Computed values

GdGe17Si6O47F (P1)
functional: hybrid DFT (HSE06)
calculated energy band gap: 5.0 eV

HgW2S4 (R3)
functional: r2SCAN+rVV10
calculated energy band gap: 0.2 eV

Hf3TiGe7TcF32 (Cm)
functional: hybrid DFT (HSE06)
calculated energy band gap: 3.2 eV

TlBa$_6$Ru$_4$NbO$_{18}$ (P$\bar{3}$m1)
functional: hybrid DFT (HSE06)
calculated energy band gap: 0.7 eV